According to DFT (PBEsol), NbMoC<sub>2</sub> (No. 187) has a formation energy from the elements of -0.22 eV per atom.